Compound & System & Functional & Remark & Result \\
\hline
polar orthorhombic (Pca21) ZrO2 with Ga on 12.5% of the cation sites and Ta on 12.5% of the cation sites & stress-free, one quasi-random Zr24Ga4Ta4O64 cell, single domain, axis 1 the long one and 3 along the polarization as counted from fluorite & LDA & not checked against measurements; linear only in small strains & elastic stiffness coefficient c44 (Voigt notation) 70 GPa; elastic stiffness coefficient c55 (Voigt notation) 70 GPa; elastic stiffness coefficient c66 (Voigt notation) 105 GPa \\
cerium-doped ZrO2, monoclinic P21/c polymorph, 3.12% cation-site doping & no applied stress, one SQS realization with cell contents Zr31CeO64 & r2SCAN+rVV10 & not checked against measurements & tr(ε∞)/3 4.95 \\
hydroxylated rutile SnO2(110), with 4.7 terminal OH and 4.7 bridging OH per nm² & band of the bend of OH bonded to two Sn (the lower in wavenumber of 2 such; 6 modes per cell), in-plane cell area of 1.3 nm² & rev-vdW-DF2 & such values missed their lab check in r2SCAN+rVV10 & harmonic vibrational frequency (intensity-weighted average) 1049 cm-1 \\
gaseous MoF5(SMe) & - & PBE0-D3(BJ) & - & dipole moment of the molecule, μ 3.95 D; ε_HOMO -8.54 eV; calculated HOMO/LUMO gap, ΔEH-L 3.86 eV; zero point energy 135.1 kJ/mol; standard-state entropy at 298 K 424 J/(mol K); ω of the strongest IR band (harmonic) 710 cm-1 \\
the second transition state in the aqueous cleavage of the Si-N bond of Si(OSiH3)(NH2)2-NHSiH3 (a cluster model of silicon oxynitride) by water (helped by H3PO4) & 3 further explicit waters, etchant at 1 mol/L, associative path; at this point: 2 H transfers & ωB97M-V/SMD//B3LYP-D4 & - & Wiberg bond order between the central Si and the leaving N 0.79; IAO atomic charge at the Si centre 1.77 e; leaving N atom charge (IAO) -1.17 e \\
gas-phase dissociation HfF(NMe2)3⁻ → Hf(NMe2)3⁻ + F & - & ωB97M-V//ωB97X-D3(BJ) & not checked against measurements; the ion is at best metastable & energy change on dissociation at 0 K 6.44 eV \\
a free-standing (011) film of 8 cation layers cut from polar orthorhombic (Pca21) ZrO2 & polar axis c, 1×2 cell, with 1 × (F⁻ added on the positive face and O replaced by F on the negative face) per 76 Å² cell & r2SCAN+rVV10 & not checked against measurements & bulk energy of the parent phase with respect to monoclinic P21/c bulk 34.8 meV per cation \\
adsorbate-free Co(0001) & etch step CH3F(g) → CH3 (on 3 Co) + F (on 3 Co) (CH3F breaking its C-F bond), surface area of 0.84 nm² per cell & rev-vdW-DF2//r2SCAN+rVV10 & not checked against measurements & initial-state adsorption energy E_ads (negative values indicate binding) -0.20 eV; E(product) − E(separated reactants) -1.39 eV \\
the gas-phase dissociation SiH2(PH3)⁺ → SiH(PH3) + H⁺ & - & ωB97M-V//ωB97X-D3(BJ) & not checked against measurements & energy change on dissociation at 0 K 9.21 eV \\
amorphous Al2O3 on an amorphous In3GaZn2O8 substrate & O vacancy (charge +2; 2.8 Å into the amorphous In3GaZn2O8 from the interface; nearest its centre are Zn at 2.2 Å, O at 2.3 Å and Ga at 2.5 Å) in a stack & PBEsol on HSE06 geometries & atoms' shifts narrowly missed their lab check; one small model of the interface; includes a wider rearrangement of the stack; atoms move off their sites & initial-state Zn 2p binding energy shift due to the defect, for a single atom 2.2 Å from the defect centre 0.96 eV; initial-state O 1s binding energy shift due to the defect, for a single atom 2.3 Å from the defect centre 0.45 eV; initial-state Ga 2p binding energy shift due to the defect, for a single atom 2.5 Å from the defect centre 0.08 eV; initial-state O 1s binding energy shift due to the defect, for a single atom 2.7 Å from the defect centre -0.12 eV; initial-state O 1s binding energy shift due to the defect, for a single atom 2.8 Å from the defect centre 0.51 eV; initial-state Zn 2p binding energy shift due to the defect, for a single atom 2.9 Å from the defect centre -0.01 eV \\
bare copper(111) & RuO4 adsorbed on a full inhibitor layer of 1-hexyne (bound by BuCCH → C6H9* + ½ H2; 6.1 per nm²), A = 1.48 nm² per cell & transition-state theory on optB88-vdW//r2SCAN+rVV10 & not checked against measurements; each molecule is taken to wait as the bound ion; it binds more strongly between the inhibitors; the adsorbed precursor is ionized, so this holds only at about one per cell; with estimated vibrations & Arrhenius activation energy Ea,des for desorption of the intact molecule, T = 250 °C 0.94 eV; 150 °C rate constant for desorption as the intact molecule, as log10(k/s⁻¹) 4.1; 250 °C rate constant for desorption as the intact molecule, as log10(k/s⁻¹) 6.3; 350 °C rate constant for desorption as the intact molecule, as log10(k/s⁻¹) 7.8 \\
C2H2 on Al/Ir-terminated IrAl(110) & - & optB88-vdW//rev-vdW-DF2 & the same calculation in rev-vdW-DF2 missed its lab check & adsorption energy E_ads (negative = bound) -2.60 eV; ΔE_form (ref. CH4(g) and H2(g)) 1.83 eV \\
reaction 3 Al(CH3)3(g) + 1/2 [RhCl3]2(g) + 3/2 H2(g) → Rh(s) + 3 Al(CH3)2Cl(g) + 3 CH4(g) & - & r2SCAN+rVV10//rev-vdW-DF2 & this method missed its lab check, putting depositions too far uphill & ΔE_elec of reaction -7.49 eV; free energy change of the reaction at 200 °C, 1 bar of each gas -7.64 eV; free energy change of the reaction at 300 °C, 1 bar of each gas -7.72 eV; free energy change of the reaction at 400 °C, 1 bar of each gas -7.79 eV \\
surface-fluorinated (-111)-oriented monoclinic HfO2 (fluorine areal density 18.3 nm⁻²) & surface Hf atom (bonded to 5 F and 2 O, and to N of the adsorbate; 1.0 Å below the adsorbate-free surface's top heavy atom) beside intact adsorbed Hf(NMe2)4, at a coverage of 0.76/nm² & PBEsol ΔSCF on r2SCAN+rVV10 geometries & its lab check passed, but had no case like this; the surface is metastable, as it has a lower form; its calibration, in a metal, may not carry over; a bond of the surface opens; less sure, as electrons probably drifted into a level that the hole pulls down; less sure for a transition metal in a compound & Hf 4f7/2 core ionization energy (relative to the vacuum level of the surface with no adsorbate, calibrated using one experimental peak) 24.66 eV \\
decomposition of chemisorbed or physisorbed CH3CH2CH2CH3 to surface-bound CH3CH2CH2CH2 and H on Al/Sc-terminated Al3Sc(111) & - & RPBE//rev-vdW-DF2 & not checked against measurements & ΔrE for separately adsorbed species 0.36 eV \\
rock salt Ga0.75Sc0.25N with Al on 8.33% of the cation sites & stress-free, one quasi-random Ga32Sc12Al4N48 cell & r2SCAN+rVV10 & - & cell volume divided by the number of cation sites 19.55 Å^3 \\